DFT results

Q: What does rev-vdW-DF2//r²SCAN+rVV10 give for the reaction [C5H7O2]* + Mo(cht)(CO)3 → [C5H7O2]Mo(cht)(CO)2* + CO (Mo(cht)(CO)3 = tricarbonyl(cycloheptatriene)molybdenum) at a full inhibitor layer of acetylacetone (enol) (bound by Hacac → C5H7O2* + ½ H2; 3.4 per nm²) on bare TiN(100) (1.78 nm² cell) (remark: not checked against measurements; from a constrained structure, not a true saddle; its electronic state is in doubt)?
A: The activation energy E_a referenced to the adsorbed state is 5.48 eV.